Relaxed structures from a DFT study of Ag on Zn's site in Zn2SnO4 (P4122)

They can include metastable forms and reference structures, such as a clean host or a free molecule. Learned potentials proposed many of the starting structures, and made any amorphous part.

A periodic cell (AgO64Sn16Zn31, charge -1), relaxed in r2SCAN with forces of up to 0.17 eV/Å left:
112
Lattice="6.133 6.133 -8.6148 6.133 -6.133 -8.6148 -6.133 6.133 -8.6148" pbc="T T T"
Zn 4.753 6.144 -23.698
O 4.569 3.213 -21.624
O 4.56 6.067 -21.575
O 7.716 3.209 -21.46
Zn 6.132 4.771 -21.542
O 2.933 4.574 -19.478
O 6.197 1.577 -19.359
Sn 7.568 3.071 -19.39
O 6.193 4.573 -19.442
O 2.952 1.589 -19.315
O 9.058 1.582 -19.302
O 2.937 7.71 -19.308
Zn 4.567 4.566 -18.315
O 7.638 0.084 -17.292
O 7.672 2.935 -17.323
O 1.727 3.017 -17.343
O 1.569 6.201 -17.284
O 1.571 9.032 -17.32
O 4.625 0.085 -17.17
Ag 0.001 1.227 -17.229
Sn 3.09 1.437 -17.244
Zn 6.132 1.426 -17.231
Sn 9.172 1.436 -17.222
O 4.566 6.19 -17.179
Sn 3.072 7.568 -17.239
O 4.592 2.935 -17.139
Zn 1.563 4.583 -16.154
Zn 7.697 4.566 -16.147
Zn 1.569 10.667 -16.143
O 3.206 1.582 -15.163
O 3.204 7.717 -15.167
Zn 4.769 0.005 -15.085
O 6.066 1.578 -15.104
O 9.313 1.589 -15.15
Sn -1.441 3.069 -15.077
Sn 4.696 3.072 -15.072
Zn -1.387 6.133 -15.079
Zn 4.752 6.135 -15.08
O -0.067 7.702 -15.127
Sn -1.445 9.204 -15.075
O 3.216 -1.574 -14.99
O 6.081 -1.563 -15.026
O 9.319 -1.6 -14.975
O -0.061 4.575 -15.031
O 3.207 4.564 -14.988
O 6.07 4.573 -15.02
O -0.057 10.697 -15.027
O -0.118 1.573 -14.869
Zn 1.587 1.571 -13.967
Zn 7.685 1.566 -13.991
Zn 1.553 7.695 -14.004
O 4.552 -2.912 -13.021
O 4.57 -0.053 -12.974
O -1.59 3.236 -12.999
O 4.548 3.209 -13.001
O -1.566 6.083 -12.983
O 4.551 6.069 -12.99
Sn 3.074 -1.432 -12.925
Zn 6.139 -1.374 -12.923
Sn 9.199 -1.431 -12.923
O 1.58 -0.063 -12.858
O 7.698 -0.051 -12.865
Sn 3.057 4.701 -12.922
Zn -0.009 4.759 -12.924
Zn 6.132 4.771 -12.92
O 1.561 6.079 -12.874
O 7.72 -2.897 -12.847
O 1.578 3.221 -12.827
O 7.695 3.212 -12.839
Zn -1.547 1.577 -11.875
Zn -1.554 7.699 -11.858
Zn 4.544 7.703 -11.882
Zn 4.578 1.561 -11.842
O 2.924 -1.569 -10.859
O -3.187 4.532 -10.874
O 2.914 4.558 -10.858
Sn 7.573 -3.068 -10.767
O 6.192 -1.56 -10.817
Zn 1.378 0.001 -10.768
Zn 7.517 -0.001 -10.769
Sn 1.425 3.075 -10.765
Sn 7.575 3.07 -10.772
O 0.048 4.569 -10.822
O 6.187 4.564 -10.821
Zn 1.362 6.138 -10.763
O 0.061 1.568 -10.715
O 2.926 1.584 -10.679
O 6.198 1.567 -10.72
Zn 4.57 -1.551 -9.694
Zn 4.561 4.534 -9.704
Zn -1.574 4.605 -9.68
O -4.298 6.003 -8.753
O 1.564 0.058 -8.668
O 1.575 2.931 -8.7
O 4.562 0.067 -8.564
Zn -0.002 1.372 -8.616
Sn 3.06 1.435 -8.606
Zn 6.132 1.372 -8.616
O 4.405 -3.116 -8.503
O -1.577 2.931 -8.534
O 4.561 2.901 -8.527
O 4.298 6.005 -8.482
Zn 1.571 4.604 -7.553
O -0.063 1.568 -6.517
O 3.194 1.577 -6.539
Sn -1.428 3.074 -6.468
O 3.198 -1.559 -6.37
Zn 1.545 1.577 -5.358
Sn 3.066 -1.43 -4.312
O 1.571 -0.066 -4.272
O 0.113 1.572 -2.362
Zn 1.375 0.011 -2.149

A periodic cell (AgO64Sn16Zn31, charge +1, atomic moments summing to 1.9 μB), relaxed in r2SCAN with forces of up to 0.22 eV/Å left:
112
Lattice="6.133 6.133 -8.6148 6.133 -6.133 -8.6148 -6.133 6.133 -8.6148" pbc="T T T"
Zn 4.715 6.125 -23.663
O 6.066 4.584 -23.646
O 4.559 3.212 -21.624
O 4.563 6.082 -21.585
O 7.709 3.206 -21.457
Zn 6.133 4.765 -21.539
O 2.937 4.558 -19.474
Sn 7.563 3.07 -19.391
O 6.191 4.57 -19.443
O 2.934 1.574 -19.304
O 6.195 1.565 -19.327
O 9.062 1.579 -19.287
O 2.923 7.709 -19.299
Zn 4.583 4.584 -18.308
O 7.686 0.046 -17.281
O 1.616 2.944 -17.326
O 7.696 2.931 -17.315
O 1.569 6.191 -17.286
O 1.572 9.061 -17.314
O 4.577 0.046 -17.181
O 10.646 0.035 -17.172
Sn 3.119 1.443 -17.246
Zn 6.132 1.377 -17.23
Sn 9.146 1.439 -17.217
O 4.561 6.191 -17.176
Sn 3.067 7.574 -17.23
O 4.569 2.933 -17.145
Zn 1.559 4.607 -16.13
Zn 1.561 10.673 -16.129
O 3.205 1.579 -15.175
O 9.329 1.573 -15.159
O 3.204 7.709 -15.162
Zn 4.763 -0.004 -15.069
O -0.078 1.562 -15.063
O 6.07 1.566 -15.134
Sn 4.706 3.073 -15.07
Zn -1.38 6.141 -15.077
Zn 4.755 6.137 -15.078
O -0.059 7.701 -15.134
Sn -1.432 9.203 -15.075
O 3.208 -1.574 -14.994
O 6.072 -1.568 -15.018
O 9.34 -1.568 -15.001
Sn -1.474 3.074 -15.041
O -0.074 4.551 -15.03
O 3.202 4.553 -14.992
O 6.072 4.573 -15.02
Zn 1.598 1.563 -13.97
Zn 7.67 1.564 -13.984
Zn 1.559 7.693 -14.006
O 4.557 -2.924 -13.011
O 4.563 -0.058 -12.973
O -1.588 3.21 -12.993
O 4.552 3.206 -13.004
O -1.569 6.073 -12.981
O 4.562 6.072 -12.976
O 7.719 -2.923 -12.853
Sn 3.067 -1.437 -12.924
Zn 6.131 -1.369 -12.924
Sn 9.204 -1.429 -12.934
O 1.57 -0.06 -12.872
O 7.7 -0.06 -12.867
Sn 3.064 4.698 -12.92
Zn 0 4.764 -12.922
Zn 6.13 4.763 -12.924
O 1.567 6.076 -12.875
O 1.575 3.21 -12.841
O 7.705 3.212 -12.832
Zn -1.539 7.695 -11.862
Zn 4.533 7.696 -11.879
Zn -1.56 1.56 -11.83
Zn 4.571 1.558 -11.841
O 2.927 -1.579 -10.855
O 2.924 4.558 -10.851
O 6.209 -4.572 -10.785
Sn 7.601 -3.057 -10.805
O 6.203 -1.583 -10.818
Zn 1.378 0.002 -10.768
Zn 7.509 0.006 -10.77
Sn 1.429 3.066 -10.77
Sn 7.564 3.061 -10.766
O -3.211 4.564 -10.849
O 0.057 4.567 -10.83
O 6.199 4.578 -10.817
Zn 1.37 6.128 -10.778
O 0.059 1.564 -10.714
O 2.924 1.579 -10.685
O 6.188 1.565 -10.713
Zn 4.571 -1.525 -9.72
Zn 4.571 4.539 -9.717
Zn -1.553 4.557 -9.699
O 1.568 0.058 -8.671
O 1.577 2.925 -8.702
O -4.513 6.169 -8.678
Ag 6.13 -4.68 -8.616
O 4.565 0.057 -8.561
Zn -0.001 1.371 -8.616
Sn 3.063 1.432 -8.616
Zn 6.133 1.372 -8.615
O 4.514 -3.187 -8.522
O -1.576 2.926 -8.534
O 4.555 2.926 -8.531
Zn 1.547 -1.548 -7.54
Zn 1.549 4.557 -7.534
O -0.058 1.565 -6.518
O 3.212 1.58 -6.549
Sn -1.434 3.063 -6.468
O 3.194 -1.576 -6.377
Zn 1.562 1.56 -5.402
Sn 3.059 -1.43 -4.305
O 1.568 -0.052 -4.263
Zn 1.411 -0.011 -2.185

A periodic cell (AgO64Sn16Zn31, atomic moments summing to 0.9 μB), relaxed in r2SCAN with forces of up to 0.20 eV/Å left:
112
Lattice="6.133 6.133 -8.6148 6.133 -6.133 -8.6148 -6.133 6.133 -8.6148" pbc="T T T"
O 6.07 4.585 -23.65
Zn 4.718 6.14 -23.678
O 4.56 3.218 -21.629
O 4.559 6.08 -21.584
O 7.708 3.211 -21.464
Zn 6.133 4.772 -21.544
O 2.935 4.557 -19.47
Sn 7.558 3.077 -19.395
O 6.188 4.579 -19.449
O 2.95 1.581 -19.312
O 6.197 1.57 -19.35
O 9.057 1.594 -19.297
O 2.928 7.694 -19.299
Zn 4.58 4.569 -18.31
O 7.698 0.067 -17.286
O 1.64 2.933 -17.326
O 7.642 2.937 -17.323
O 1.57 6.177 -17.282
O 1.569 9.023 -17.316
O 10.607 0.035 -17.166
O 4.646 0.053 -17.173
Ag 0.004 1.42 -17.226
Sn 3.119 1.395 -17.244
Zn 6.146 1.398 -17.23
Sn 9.157 1.478 -17.221
O 4.569 6.183 -17.176
Zn 0.005 7.507 -17.228
Sn 3.071 7.555 -17.229
O 4.56 2.926 -17.147
Zn 1.558 4.577 -16.141
Zn 1.57 10.663 -16.147
O 3.207 1.565 -15.169
O 3.208 7.702 -15.16
Zn 4.777 -0.008 -15.073
O 6.071 1.567 -15.116
O 9.32 1.578 -15.149
Sn -1.482 3.099 -15.071
Sn 4.695 3.061 -15.078
Zn 4.757 6.128 -15.076
Zn -1.391 6.151 -15.074
O -0.061 7.707 -15.129
Sn -1.432 9.211 -15.081
O 3.218 -1.585 -14.989
O 9.336 -1.57 -14.991
O -0.101 1.583 -15.039
O 3.201 4.55 -14.991
O -0.073 4.571 -15.033
O 6.066 4.565 -15.019
Zn 1.581 1.566 -13.993
Zn 7.676 1.56 -13.982
Zn 1.558 7.692 -14.004
O 4.556 -2.928 -13.007
O 4.569 -0.062 -12.97
O -1.585 3.214 -13.006
O 4.548 3.203 -13.008
O -1.568 6.079 -12.979
O 4.559 6.068 -12.977
Sn 3.067 -1.434 -12.929
Zn 6.132 -1.383 -12.918
Sn 9.199 -1.432 -12.923
O 1.571 -0.054 -12.878
O 7.696 -0.064 -12.863
Sn 3.06 4.695 -12.922
Zn -0.005 4.762 -12.925
Zn 6.132 4.758 -12.92
O 1.567 6.076 -12.875
O 7.718 -2.928 -12.849
O 1.573 3.209 -12.842
O 7.7 3.207 -12.834
Zn -1.543 7.7 -11.864
Zn 4.543 7.692 -11.866
Zn -1.56 1.57 -11.843
Zn 4.574 1.559 -11.843
O 2.915 -1.56 -10.864
O -3.182 4.518 -10.866
O 2.923 4.562 -10.855
Sn 7.597 -3.072 -10.79
O 6.198 -1.589 -10.813
Zn 1.379 0.008 -10.773
Zn 7.506 -0.011 -10.764
Sn 1.43 3.074 -10.774
Sn 7.57 3.054 -10.768
O 0.059 4.571 -10.83
O 6.193 4.558 -10.819
Zn 1.374 6.138 -10.769
O 0.06 1.57 -10.716
O 2.925 1.588 -10.684
O 6.192 1.556 -10.718
Zn 4.56 -1.512 -9.708
Zn -1.556 4.574 -9.688
Zn 4.569 4.564 -9.707
O 1.57 0.067 -8.671
O 1.571 2.937 -8.703
O -4.344 6.026 -8.741
O 4.565 0.088 -8.561
Zn -0.001 1.371 -8.616
Sn 3.062 1.451 -8.613
O 4.35 -3.056 -8.491
O -1.576 2.92 -8.531
O 4.552 2.939 -8.531
Zn 1.551 -1.551 -7.54
Zn 1.558 4.586 -7.541
O -0.058 1.559 -6.514
O 3.203 1.593 -6.545
Sn -1.43 3.059 -6.462
O 3.174 -1.541 -6.356
O -0.05 4.555 -6.4
Zn 1.56 1.549 -5.385
Sn 3.062 -1.43 -4.301
O 1.565 -0.058 -4.241
O 0.082 1.553 -2.193
Zn 1.401 -0.028 -2.14

A periodic cell (AgO64Sn16Zn31, charge +2, atomic moments summing to 0.9 μB), relaxed in r2SCAN with forces of up to 0.21 eV/Å left:
112
Lattice="6.133 6.133 -8.6148 6.133 -6.133 -8.6148 -6.133 6.133 -8.6148" pbc="T T T"
O 6.061 4.593 -23.651
Zn 4.695 6.119 -23.645
O 4.555 3.215 -21.629
O 4.566 6.088 -21.593
O 7.707 3.208 -21.461
Zn 6.136 4.763 -21.54
O 2.939 4.548 -19.465
O 6.191 4.577 -19.45
Sn 7.556 3.076 -19.398
O 2.924 1.572 -19.295
O 6.193 1.564 -19.32
O 9.061 1.585 -19.29
O 2.924 7.696 -19.3
Zn 4.595 4.591 -18.307
O 7.719 0.046 -17.281
O 1.541 2.876 -17.304
O 7.677 2.938 -17.318
O 1.568 6.176 -17.291
O 1.576 9.045 -17.317
O 4.603 0.032 -17.184
O 10.732 0.119 -17.205
Sn 3.14 1.409 -17.241
Zn 6.143 1.372 -17.232
Sn 9.137 1.471 -17.227
O 4.543 2.929 -17.154
O 4.568 6.186 -17.174
Zn 0.003 7.509 -17.23
Sn 3.07 7.558 -17.23
Zn 1.548 4.629 -16.108
Zn 1.563 10.641 -16.119
O -0.065 1.559 -15.187
O 3.205 1.568 -15.182
O 9.345 1.57 -15.168
O 3.21 7.701 -15.16
Zn 4.774 -0.013 -15.064
O 6.075 1.563 -15.148
Sn -1.496 3.104 -15.054
Sn 4.702 3.066 -15.074
Zn 4.758 6.134 -15.08
Zn -1.39 6.156 -15.075
O -0.056 7.703 -15.135
Sn -1.428 9.202 -15.084
O 3.214 -1.58 -14.995
O 6.079 -1.574 -15.013
O 9.348 -1.553 -15.007
O 3.198 4.545 -14.999
O -0.083 4.553 -15.03
O 6.067 4.567 -15.02
Zn 1.614 1.562 -13.979
Zn 7.671 1.557 -13.984
Zn 1.563 7.692 -14.008
O 4.563 -2.933 -12.998
O 4.565 -0.062 -12.973
O -1.58 3.196 -13.012
O 4.554 3.203 -13.011
O -1.571 6.073 -12.981
O 4.572 6.069 -12.969
O 7.715 -2.94 -12.85
Sn 3.065 -1.438 -12.93
Zn 6.129 -1.372 -12.924
Sn 9.205 -1.431 -12.93
O 1.565 -0.054 -12.89
O 7.701 -0.067 -12.866
O 1.572 3.204 -12.852
Sn 3.067 4.694 -12.929
Zn 6.136 4.748 -12.926
Zn 0 4.767 -12.922
O 1.572 6.073 -12.878
O 7.712 3.206 -12.838
Zn -1.535 7.696 -11.868
Zn 4.516 7.686 -11.882
Zn -1.56 1.561 -11.823
Zn 4.573 1.558 -11.843
O 2.921 -1.57 -10.862
O 2.932 4.564 -10.857
Sn 7.614 -3.055 -10.815
O 6.204 -1.601 -10.814
Zn 1.38 0.011 -10.775
Zn 7.506 0.001 -10.77
Sn 1.433 3.064 -10.774
Sn 7.572 3.051 -10.771
O -3.194 4.547 -10.85
O 0.065 4.567 -10.835
O 6.211 4.574 -10.817
Zn 1.375 6.129 -10.785
O 6.193 -4.597 -10.673
O 0.06 1.567 -10.719
O 2.928 1.583 -10.692
O 6.19 1.559 -10.714
Zn 4.562 -1.489 -9.726
Zn -1.537 4.534 -9.695
Zn 4.583 4.54 -9.735
O 1.572 0.07 -8.681
O 1.575 2.932 -8.707
O -4.494 6.137 -8.678
Ag 6.139 -4.652 -8.623
O 4.565 0.076 -8.558
Zn 0 1.375 -8.619
Sn 3.064 1.451 -8.621
O 4.481 -3.146 -8.527
O -1.575 2.914 -8.528
O 4.554 2.95 -8.536
Zn 1.53 -1.526 -7.552
Zn 1.547 4.551 -7.536
O 3.209 1.59 -6.551
O -0.057 1.559 -6.519
Sn -1.429 3.057 -6.461
O 3.173 -1.56 -6.377
Zn 1.562 1.547 -5.412
Sn 3.062 -1.432 -4.304
O 1.566 -0.048 -4.242
Zn 1.446 -0.044 -2.18

A periodic cell (AgO64Sn16Zn31, charge -1), relaxed in r2SCAN with forces of up to 0.23 eV/Å left:
112
Lattice="6.133 6.133 -8.6148 6.133 -6.133 -8.6148 -6.133 6.133 -8.6148" pbc="T T T"
Zn 4.723 6.117 -23.702
O 4.55 3.196 -21.627
O 4.558 6.064 -21.586
Sn 3.065 4.695 -21.532
Zn 6.119 4.717 -21.524
O 7.724 3.147 -21.44
O 2.923 4.562 -19.468
Sn 7.569 3.058 -19.379
O 6.173 4.534 -19.404
O 2.932 1.58 -19.314
O 6.19 1.561 -19.333
O 9.057 1.562 -19.3
O 2.934 7.713 -19.304
Zn 4.566 4.579 -18.303
O 1.59 0.058 -17.303
O 7.697 0.056 -17.279
O 1.602 2.928 -17.321
O 7.694 2.921 -17.315
O 1.571 6.187 -17.277
O 1.579 9.063 -17.313
O 4.589 0.047 -17.216
O 10.666 0.04 -17.207
Sn 3.098 1.437 -17.246
Zn 6.138 1.371 -17.231
Sn 9.191 1.435 -17.235
O 4.588 2.948 -17.177
O 4.565 6.201 -17.177
Sn 3.064 7.569 -17.232
Zn 7.688 4.56 -16.164
Zn 1.563 4.551 -16.133
O -0.233 1.54 -15.297
O 3.397 1.538 -15.25
O 9.284 1.588 -15.172
O 3.211 7.709 -15.165
Zn 4.773 0.014 -15.077
O 6.122 1.58 -15.136
Sn -1.469 3.076 -15.106
Sn 4.728 3.071 -15.093
Zn -1.378 6.13 -15.082
Zn 4.75 6.138 -15.077
O -0.062 7.694 -15.137
Sn -1.433 9.196 -15.081
O 3.205 -1.593 -14.972
O 6.073 -1.561 -15.02
O 9.334 -1.582 -14.987
O -0.077 4.569 -15.04
O 3.22 4.564 -14.987
O 6.082 4.586 -15.022
O -0.063 10.689 -15.024
Ag 1.544 1.549 -13.986
Zn 7.695 1.559 -13.992
Zn 1.561 7.694 -14.009
O 4.579 -2.941 -13.008
O 4.566 -0.076 -12.957
O -1.597 3.203 -13.025
O 4.561 3.225 -13.011
O -1.566 6.07 -12.978
O 4.582 6.088 -12.973
Sn 3.078 -1.475 -12.886
Zn 6.134 -1.369 -12.919
O 7.702 -0.061 -12.863
Sn 3.071 4.73 -12.902
Zn 0.008 4.771 -12.92
Zn 6.136 4.758 -12.921
O 1.577 6.121 -12.863
O 7.711 -2.929 -12.837
O 7.705 3.209 -12.834
O 1.541 -0.238 -12.697
O 1.536 3.403 -12.742
Zn -1.527 1.563 -11.865
Zn 4.542 1.567 -11.87
Zn -1.548 7.687 -11.844
Zn 4.567 7.695 -11.831
O -3.207 4.548 -10.858
Sn 7.573 -3.064 -10.764
O 2.955 -1.632 -10.814
O 6.203 -1.565 -10.819
Zn 7.508 0.005 -10.765
Sn 7.564 3.062 -10.768
O 0.048 4.594 -10.782
O 2.948 4.589 -10.82
O 6.201 4.568 -10.822
Zn 1.379 6.139 -10.768
O 6.2 -4.567 -10.716
Zn 1.359 -0.017 -10.731
O 0.059 1.587 -10.694
O 2.924 1.601 -10.677
O 6.182 1.568 -10.724
Sn 1.434 3.1 -10.747
Zn 4.579 -1.556 -9.692
Zn -1.566 4.568 -9.693
Zn 4.579 4.568 -9.697
O 1.571 0.064 -8.659
O 1.58 2.931 -8.682
Zn 6.119 -4.777 -8.644
O 4.5 -3.178 -8.562
O 4.563 0.068 -8.566
Zn -0.003 1.384 -8.613
Sn 3.07 1.445 -8.618
Zn 6.135 1.371 -8.618
O -1.583 2.927 -8.526
O 4.563 2.925 -8.529
Zn -4.567 4.6 -7.524
Zn 1.558 4.583 -7.538
O -0.058 1.572 -6.516
O 3.205 1.578 -6.545
Sn -1.433 3.07 -6.461
O 3.19 -1.558 -6.378
Zn 1.558 1.557 -5.386
Sn 3.066 -1.44 -4.309
O 1.575 -0.056 -4.254
Zn 1.392 -0.004 -2.154

A periodic cell (AgO64Sn16Zn31, charge +1, atomic moments summing to 1.8 μB), relaxed in r2SCAN with forces of up to 0.34 eV/Å left:
112
Lattice="6.133 6.133 -8.6148 6.133 -6.133 -8.6148 -6.133 6.133 -8.6148" pbc="T T T"
Zn 4.67 6.089 -23.703
O 6.068 4.573 -23.631
O 4.559 3.202 -21.62
O 4.571 6.067 -21.594
Sn 3.066 4.693 -21.531
Zn 6.107 4.696 -21.529
O 7.714 3.192 -21.444
O 2.929 4.553 -19.463
Sn 7.563 3.057 -19.377
O 6.192 4.566 -19.43
O 2.931 1.577 -19.323
O 6.184 1.57 -19.322
O 9.063 1.582 -19.299
O 2.93 7.708 -19.298
Zn 4.571 4.583 -18.3
O 1.571 0.067 -17.278
O 7.696 0.06 -17.28
Sn 3.083 1.427 -17.277
O 1.581 2.909 -17.296
O 7.705 2.933 -17.311
O 1.571 6.188 -17.281
O 1.578 9.058 -17.315
O 4.576 0.052 -17.188
O 10.685 0.056 -17.183
Zn 6.135 1.372 -17.232
Sn 9.185 1.435 -17.239
O 4.57 6.196 -17.175
Zn 0.003 7.504 -17.23
Sn 3.067 7.569 -17.227
O 4.56 2.932 -17.145
Zn 1.555 10.708 -16.153
Zn 1.564 4.577 -16.145
O -0.178 1.503 -15.232
O 3.33 1.509 -15.197
O 9.318 1.576 -15.163
O 3.213 7.711 -15.159
Zn 4.771 -0.005 -15.079
O 6.088 1.571 -15.131
Sn -1.49 3.096 -15.087
Sn 4.732 3.095 -15.075
Zn -1.369 6.133 -15.081
Zn 4.758 6.148 -15.078
O -0.056 7.695 -15.132
Sn -1.43 9.192 -15.075
O 3.201 -1.577 -14.981
O 6.069 -1.552 -15.021
O 9.338 -1.575 -14.991
O -0.064 4.54 -15.028
O 3.207 4.543 -14.982
O 6.086 4.592 -15.02
Ag 1.525 1.548 -14.039
Zn 7.687 1.558 -13.987
Zn 1.564 7.695 -14.009
O 4.582 -2.944 -13.005
O 4.55 -0.067 -12.966
O -1.58 3.193 -13.022
O 4.548 3.21 -13.008
O -1.555 6.063 -12.982
O 4.587 6.087 -12.98
Sn 3.098 -1.492 -12.913
Zn 6.135 -1.371 -12.917
O 7.703 -0.059 -12.864
Sn -3.063 4.695 -12.921
Sn 3.08 4.737 -12.903
Zn 0.008 4.77 -12.918
Zn 6.142 4.761 -12.919
O 1.576 6.11 -12.861
O 7.709 -2.923 -12.834
O 1.54 -0.153 -12.782
O 7.709 3.208 -12.839
O 1.549 3.35 -12.775
Zn -1.549 7.681 -11.854
Zn -1.552 1.555 -11.84
Zn 4.573 1.563 -11.842
Zn 4.576 7.687 -11.837
O -3.204 4.554 -10.855
Sn 7.572 -3.07 -10.761
O 2.927 -1.582 -10.845
O 6.196 -1.57 -10.818
Zn 7.511 0.002 -10.762
Sn 7.566 3.064 -10.768
O 0.05 4.588 -10.801
O 2.943 4.583 -10.828
O 6.199 4.569 -10.823
Zn 1.374 6.142 -10.771
O 6.198 -4.573 -10.709
Zn 1.383 -0.008 -10.732
O 0.075 1.574 -10.72
O 2.917 1.585 -10.689
O 6.192 1.564 -10.714
Sn 1.435 3.1 -10.74
Zn 4.577 -1.551 -9.692
Zn -1.564 4.566 -9.695
Zn 4.585 4.567 -9.696
Zn 6.112 -4.764 -8.667
O 1.567 0.07 -8.681
O 1.581 2.932 -8.685
O 4.562 0.059 -8.561
Zn -0.004 1.392 -8.617
Sn 3.072 1.445 -8.615
O 4.542 -3.203 -8.536
O -1.576 2.93 -8.529
O 4.563 2.929 -8.528
Zn 1.554 -1.545 -7.548
Zn 1.555 4.579 -7.538
O -0.049 1.578 -6.521
O 3.21 1.579 -6.546
Sn -1.431 3.067 -6.463
O 3.188 -1.555 -6.381
Zn 1.562 1.558 -5.386
O 1.579 -0.055 -4.252
Zn 1.392 -0.01 -2.158

A periodic cell (AgO64Sn16Zn31, charge +3), relaxed in r2SCAN with forces of up to 0.48 eV/Å left:
112
Lattice="6.133 6.133 -8.6148 6.133 -6.133 -8.6148 -6.133 6.133 -8.6148" pbc="T T T"
O 4.564 6.072 -21.676
O 4.537 3.188 -21.645
Zn 6.045 4.577 -21.514
O 7.712 3.142 -21.422
Zn 4.469 7.686 -20.537
O 2.927 4.558 -19.488
O 2.923 1.571 -19.366
Sn 7.561 3.043 -19.357
O 6.161 4.518 -19.398
O 6.167 1.567 -19.281
O 9.069 1.573 -19.275
O 2.933 7.707 -19.319
Zn 4.538 4.559 -18.291
O 1.545 2.884 -17.362
O 1.535 0.071 -17.304
Sn 3.06 1.416 -17.336
O 7.737 2.918 -17.278
O 1.583 6.168 -17.294
O 1.593 9.05 -17.323
O 7.699 0.054 -17.242
Zn 6.121 1.366 -17.198
Sn 9.197 1.412 -17.235
O 4.614 6.213 -17.222
Zn 0.017 7.486 -17.238
Sn 3.077 7.555 -17.245
O 4.54 0.059 -17.132
O 10.749 0.085 -17.123
O 4.505 2.913 -17.116
Zn 1.555 4.529 -16.172
Zn 7.616 4.592 -16.176
Zn 1.545 10.712 -16.154
O 3.165 1.518 -15.185
O -0.056 7.694 -15.151
O 3.206 7.689 -15.176
Zn 10.735 -0.125 -15.113
Zn 4.759 -0.05 -15.066
O 6.003 1.573 -15.108
O 9.413 1.566 -15.147
Sn 4.681 3.123 -15.068
O -0.09 4.51 -15.053
Zn 4.716 6.149 -15.071
Zn -1.376 6.17 -15.077
Sn -1.445 9.179 -15.105
O -0.102 10.712 -15.058
O 3.183 4.573 -14.992
O 6.051 4.597 -15.018
O 1.763 1.815 -14.914
Zn 7.64 1.572 -13.978
Zn 1.563 7.698 -14.026
O -1.602 3.204 -13.075
O 4.565 -2.94 -13.009
O 4.497 -0.061 -12.982
Ag 1.228 1.582 -13.049
O 4.475 3.207 -13.009
O -1.581 6.08 -12.995
O 4.581 6.094 -12.978
O 7.706 -2.919 -12.868
Sn 3.075 -1.519 -12.92
Zn 6.117 -1.364 -12.921
Sn 9.175 -1.443 -12.938
O 7.69 -0.051 -12.89
Sn 3.073 4.777 -12.914
Zn 6.125 4.767 -12.921
Zn -0.036 4.857 -12.883
O 1.436 -0.341 -12.848
O 7.699 3.215 -12.844
O 1.564 6.137 -12.843
O 1.441 3.507 -12.744
Zn -1.539 7.697 -11.854
Zn 4.553 7.701 -11.865
Zn 4.572 1.561 -11.842
O 0.241 1.58 -11.201
O 6.189 -4.562 -10.785
Sn 7.564 -3.058 -10.819
O 2.92 -1.593 -10.835
O 6.184 -1.567 -10.845
Zn 7.505 -0.007 -10.772
Sn 7.556 3.062 -10.766
O -3.211 4.555 -10.849
O 2.948 4.631 -10.814
O 6.184 4.567 -10.834
Zn 1.356 6.176 -10.76
Zn 1.353 -0.102 -10.668
O 2.899 1.639 -10.692
O 6.188 1.556 -10.717
O 0.022 4.619 -10.731
Sn 1.452 3.205 -10.638
Zn 4.588 -1.558 -9.724
Zn 4.607 4.57 -9.681
Zn -1.605 4.566 -9.642
Zn 6.126 -4.762 -8.791
O 1.541 0.082 -8.684
O 4.565 0.028 -8.565
Sn 3.086 1.416 -8.637
O -1.524 2.882 -8.551
O 1.516 2.882 -8.645
O 4.536 2.923 -8.552
O 4.633 -3.263 -8.506
Zn 0.028 1.369 -8.453
Zn 1.514 4.571 -7.502
O 3.205 1.564 -6.572
Sn 4.528 -2.922 -6.506
O -0.07 1.558 -6.455
Sn -1.453 3.046 -6.465
O 3.109 -1.497 -6.388
O -2.94 4.525 -6.38
O 3.17 4.526 -6.396
O -0.084 4.552 -6.392
Zn 1.576 1.562 -5.383
Sn 3.036 -1.411 -4.288
O 1.553 -0.049 -4.258
Zn 1.359 -0.006 -2.195
